Simulation summary

alpha-cristobalite SiO2 (101) surface carrying 4.9 × 10¹⁴ single silanols/cm², band of the antisymmetric deformation of CH3 bonded to N (the lower in wavenumber of 2 such; one mode per cell) at the reacting site after the step O-Hf(C5H5)(NMe2)2* → O-HfH(C5H5)(NMe2)* + MeN=CH2 (earlier: HfCp(NMe2)3 binds at O-H and loses NMe2 as HNMe2), 1.6 nm² cell; r2SCAN+rVV10 (remark: not checked against measurements; the product may have lower forms); per-cell infrared absorption intensity for light polarized normal to the surface: 0.3 km/mol
Si(100)-(2×1), with one H on each dimer atom, band of the bend of SiH bonded to three Si (mixed with the symmetric Si-C stretch of CH3 bonded to Si; 3 modes per cell) at the reacting site after the step Si-H* + SiMe3Cl → Si-SiMe3* + HCl, 1.2 nm² cell; GGA-PBEsol (remark: not checked against measurements; the product may have lower forms; rough, from few k-points); IR band intensity per simulation cell (sum over both field directions parallel to the surface): 570 km/mol